DFT results

r2SCAN+rVV10 run on Rb₂AgVSe₄ in Fddd, No. 70, (012)-oriented surface (remark: perhaps lowered by a distortion) finished: γ_surf = 0.14 J/m2